Computed values

LAK on r2SCAN geometries gives an O atom (bonded to 2 In, 1 Ga and 1 Zn; 2.50 Å from the defect) at interstitial H (charge -1; as H on metal; nearest metals Zn at 1.7 Å, Ga at 1.7 Å, Zn at 2.8 Å, Zn at 2.9 Å and Ga at 3.1 Å) in amorphous In-Ga-Zn oxide (In:Ga:Zn = 5:1:3) (remark: such values missed their lab check; a learned potential made the glass; usually not the lowest form at this charge; includes a lasting rearrangement of the glass) a ¹⁷O NMR quadrupolar coupling parameter C_Q of -2.48 MHz.
HSE06 on r2SCAN geometries gives an O atom (neighbours Ga at 1.81 Å (which has 4 O), Zn at 1.91 Å (4 O), In at 2.13 Å (5 O); 2.66 Å from the defect) at interstitial H (charge -1; as H on metal; nearest metals In at 1.8 Å, Zn at 2.7 Å, Zn at 2.7 Å, Ga at 2.9 Å and Ga at 3.3 Å) in underdense amorphous InGaZnO4 of density 5.24 g/cm³ (remark: such values missed their lab check; a learned potential made the glass; usually not the lowest form at this charge) a ¹⁷O NMR quadrupolar coupling parameter C_Q of 4.91 MHz and an electric-field-gradient (EFG) asymmetry η of 0.70.
r2SCAN with semicore states gives an O atom (bonded to 3 In and 1 Zn at 2.04 to 2.17 Å) in amorphous In-Zn oxide (In:Zn = 5:1) (defect-free, quenched sample 1) (remark: such values missed their lab check; a learned potential made the glass) a ¹⁷O NMR quadrupolar coupling parameter C_Q of 1.90 MHz.
r²SCAN predicts that an O atom (bonded to 2 In and 1 Zn at 1.94 to 2.19 Å) in non-crystalline In-Zn oxide of metal composition In:Zn = 1:3 (no defects, quench #2) (remark: such values missed their lab check; a learned potential made the glass) has a ¹⁷O NMR quadrupolar coupling parameter C_Q of 2.85 MHz and an electric-field-gradient (EFG) asymmetry η of 0.71.